First-principles data

At the HSE12s+SOC level, WMoCr intermetallic (P4/nmm) shows a mean density of states in a window of roughly ±0.2 eV centred on EF of 0.323 states/eV per atom. At the PBEsol level, the (0 1 0) surface plane of La₆PAs₅ (C2/m) (film 6.5 angstroms in thickness) shows a mean density of states in a window of roughly ±0.2 eV centred on EF of 0.579 states/eV per atom. According to LDA, the (1 0 1) surface plane of platinum aluminum germanide PtAl₄Ge (P4/mmm) (film 13.8 angstroms in thickness) has a mean density of states in a window of roughly ±0.2 eV centred on EF of 0.235 states/eV per atom. At the r²SCAN+rVV10+SOC level, SrMgZn intermetallic (P4/nmm) shows a mean density of states in a window of roughly ±0.2 eV centred on EF of 0.646 states/eV per atom. At the HSEsol level, MgLaCu₂Al intermetallic (I-4m2) shows a mean density of states in a window of roughly ±0.2 eV centred on EF of 0.664 states/eV per atom. According to r2SCAN, the (1 1 0) surface plane of tantalum niobium chromium nitride Ta₂Nb₂CrN₅ (I4mm) (film 8.6 angstroms in thickness) (remark: not the ground state) has a mean density of states in a window of roughly ±0.2 eV centred on EF of 0.269 states/eV per atom, a spin polarization P close to the Fermi level of 4.87 % and a maximum local spin moment of 3.074 μB. At the r2SCAN level, the neptunium palladium germanide NpPd₂Ge₂ (I4/mmm) shows a mean density of states in a window of roughly ±0.2 eV centred on EF of 0.772 states/eV per atom, a spin polarization P close to the Fermi level of 8.31 % and a maximum local spin moment of 3.833 μB. According to rev-vdW-DF2, a 2D form of Pt₂TaS₃Se₃ (Cm) (layer number N = 1) has a mean density of states in a window of roughly ±0.2 eV centred on EF of 0.465 states/eV per atom. According to r²SCAN+rVV10, the (1 1 0) surface plane of lanthanum antimonide (P4/mmm) (film 14.6 angstroms in thickness) (remark: doubtful) has a mean density of states in a window of roughly ±0.2 eV centred on EF of 0.400 states/eV per atom. At the r²SCAN+SOC level, the (10-10) surface plane of barium copper phosphide Ba₂Cu₆P₃ (P-62m) (film 20.0 angstroms in thickness) (remark: doubtful: the cells may differ in a second way, such as a distortion that only some of them made, so their differences needn't come from the stated change) shows a mean density of states in a window of roughly ±0.2 eV centred on EF of 0.199 states/eV per atom. According to PBEsol, WMo intermetallic (Fd-3m) (remark: doubtful) has a mean density of states in a window of roughly ±0.2 eV centred on EF of 0.540 states/eV per atom and an average vF of 4.886 10⁵ m/s. At the HSE06 level, the (1 0 0) surface plane of zirconium molybdenum oxide ZrMoO₄ (Cmmm) (film 10.0 angstroms in thickness) shows a mean density of states in a window of roughly ±0.2 eV centred on EF of 0.090 states/eV per atom, a spin polarization P close to the Fermi level of 99.96 % and a maximum local spin moment of 1.532 μB. At the r2SCAN level, a film, in (001) orientation, of indium vanadate (about 7 Å thick, with selenium in place of the outermost oxygen) shows a mean density of states in a window of roughly ±0.2 eV centred on EF of 0.320 states/eV per atom, a spin polarization P close to the Fermi level of 78.22 % and a maximum local spin moment of 1.216 μB. At the PBEsol level, the (1 0 0) surface plane of uranium vanadium carbide UVC₂ (Pnma) (film 11.0 angstroms in thickness) shows a mean density of states in a window of roughly ±0.2 eV centred on EF of 1.038 states/eV per atom and a spin polarization P close to the Fermi level of 16.02 %. At the PBEsol level, the sodium barium ruthenium oxide NaBa₂RuO₆ (Fm-3m) shows a mean density of states in a window of roughly ±0.2 eV centred on EF of 0.538 states/eV per atom, a spin polarization P close to the Fermi level of 25.42 %, a shear modulus (VRH average) of 48.04 GPa, a Hill Young's modulus EH of 123.0 GPa, a stiffness matrix element C11 of 174.4 GPa and a stiffness matrix element C12 of 52.54 GPa. According to HSEsol, the (1 0 0) surface plane of zirconium tantalum carbide Zr₃Ta₂C₅ (C2/m) (film 9.3 angstroms in thickness) has a mean density of states in a window of roughly ±0.2 eV centred on EF of 0.345 states/eV per atom.